At the LDA level, Ag2CuSn (space group P3m1) (remark: doubtful) shows a mean Fermi velocity of 9.277 10⁵ m/s.
According to rVV10, Hf$_2$S$_2$Se$_4$V (space group P$\bar{3}$m1) (remark: without LO-TO splitting) has a top optical phonon of 315 cm-1.
At the PBEsol level, Ba$_2$CuPt (space group R3m) shows an energy of formation of -0.41 eV/atom.
According to RPA@PBEsol, MnCo (space group P4/mmm) (remark: not the ground state; doubtful: it includes the strain energy of another functional's geometry) has an energy relative to the CsCl type structure of 134.7 meV/atom.
According to r²SCAN+D3(BJ), 1T-NbTe$_2$ has a density of states within about 0.2 eV of the Fermi level of 0.626 states/eV per atom, a mean Fermi velocity of 4.578 10⁵ m/s and an energy relative to the C2/m structure of 36.75 meV/atom.
At the HSE06 level, AlIn$_4$Mg$_2$Sn$_4$Zn (space group I222) (-0.5% biaxial strain in the (010) plane) (remark: doubtful) shows a density of states within about 0.4 eV of the Fermi level of 0.310 states/eV per atom.
At the PBEsol+D3(BJ) level, AlInS$_2$Te$_2$Zn (space group C2) shows an energy of formation of -0.57 eV/atom.
According to BEEF-vdW, ZrNi2Ge3 (space group I4/mmm) has a density of states within about 0.4 eV of the Fermi level of 0.419 states/eV per atom.
At the r2SCAN level, MoO$_6$Sr$_3$ (space group P2$_1$/c) (+2% biaxial strain in the (100) plane) shows a lattice constant a of 5.791 Å, a lattice constant b of 6.200 Å, a lattice constant c of 10.38 Å, a density of 5.009 g/cm³, a mean distance to the nearest neighbour of 2.097 Å and a shortest distance from O to its first shell of neighbours of 1.932 Å.
According to HSE06, EuMg$_5$ (space group F$\bar{4}$3m) has a density of states within about 0.2 eV of the Fermi level of 0.487 states/eV per atom, a spin polarisation near the Fermi level of -4.67 %, a largest spin moment on one atom of 7.062 μB and an energy relative to the P6/mmm structure of 28.15 meV/atom.
According to PBEsol, Fe$_3$Pd$_3$Pt$_2$ (space group Pmmm) has a density of states within about 0.2 eV of the Fermi level of 0.786 states/eV per atom, a spin polarisation near the Fermi level of -47.00 %, a largest spin moment on one atom of 3.166 μB, a magnetocrystalline anisotropy (positive for an easy axis) of 0.420 meV/atom, a magnetocrystalline anisotropy per volume (positive for an easy axis) of 4.912 MJ/m³ and an orbital moment of the most magnetic element of 0.077 μB.
According to r2SCAN, AsB$_2$Bi (space group R3m) (+1% uniaxial strain along [11-20]) has a mean transverse strain of -0.148 %.
At the OFR2 level, Au$_5$CdP (space group P4/mmm) shows an energy of formation of 0.02 eV/atom.
According to vdW-DF-cx, F$_{12}$MnPbTl$_4$ (space group R$\bar{3}$m) (at 6 GPa) has a net moment of 0.17 μB/atom.
At the TM level, Gd$_6$O$_{12}$Ta (space group R$\bar{3}$) shows a density of states within about 0.4 eV of the Fermi level of 0.244 states/eV per atom, a spin polarisation near the Fermi level of 95.13 % and a largest spin moment on one atom of 6.713 μB.
According to PBEsol+SOC, LiNi$_5$ (space group P$\bar{6}$2m) has a density of states within about 0.2 eV of the Fermi level of 1.468 states/eV per atom, a largest spin moment on one atom of 0.566 μB and a largest orbital moment on one atom, in size of 0.053 μB.
At the HSE06 level, FeS$_3$U (space group Cmcm) (remark: doubtful: it relaxed to a cell whose proportions differ from the given one's by over 8%) shows a calculated band gap of 1.54 eV.
At the PET-OMat-S (machine-learned potential) level, C$_2$Ga$_2$MnV$_3$ (space group P3m1) shows a volume of 11.8 Å³/atom.
According to PBEsol, AlCu$_2$Pd (space group P4/mmm) has a density of states within about 0.2 eV of the Fermi level of 0.413 states/eV per atom, a mean Fermi velocity of 6.490 10⁵ m/s, a shear modulus (Hill average) of 58.03 GPa, a Young's modulus (Hill average) of 155.8 GPa, an elastic constant C11 of 208.1 GPa and an elastic constant C12 of 161.4 GPa.
At the r²SCAN+rVV10 level, Cl$_6$In$_2$Zr (space group R$\bar{3}$) shows an energy of formation of -1.68 eV/atom.
At the PBEsol+DMFT level, AlCr$_4$Mo (space group F$\bar{4}$3m) (+0.75% uniaxial strain along [110]) shows a calculated band gap of 0.00 eV.
At the PBEsol level, BaO$_8$V$_3$ (space group P2$_1$/m) shows a largest spin moment on one atom of 0.515 μB.
According to HSE06, ZnAl2Te4 (space group P-42m) has a volume of 30.8 Å³/atom.
According to HSE06, AgF$_5$Mg$_2$ (space group Cmcm) (-2% biaxial strain in the (001) plane) has a lattice constant a of 3.819 Å, a lattice constant b of 10.11 Å, a lattice constant c of 10.29 Å, a density of 4.208 g/cm³, a mean distance to the nearest neighbour of 2.020 Å and a shortest distance from Ag to its first shell of neighbours of 2.405 Å.
According to HSE06, GeLi$_2$RaSe$_4$ (space group I$\bar{4}$2m) has a calculated smallest direct gap of 2.449 eV.
At the r²SCAN+D4 level, C$_{16}$H$_{11}$ISe (space group P1) shows a volume of 11.7 Å³/atom.
According to mBJ, Hg$_2$Mg$_5$S$_4$Se$_3$ (space group R3m) has a mean electron mass of 0.30 m_e.
According to r2SCAN, Mg3Cu4Al (space group I4/mmm) has a volume of 14.5 Å³/atom.
At the PBEsol level, Cr$_2$O$_3$ (space group Immm) (spins up-up-down) shows a net moment of 0.40 μB/atom.
At the PBEsol level, CoNi2Ag3In6 (space group Pm) shows a density of states within about 0.4 eV of the Fermi level of 0.482 states/eV per atom.
According to r2SCAN, Al$_2$Co$_3$W (space group P4/mmm) has a lattice constant a of 2.741 Å, a lattice constant c of 9.362 Å, a density of 9.784 g/cm³ and a mean distance to the nearest neighbour of 2.458 Å.
At the SevenNet-0 (machine-learned potential) level, Cu$_2$Ru$_3$Ti$_2$W (space group P4mm) shows an energy of formation of -0.17 eV/atom.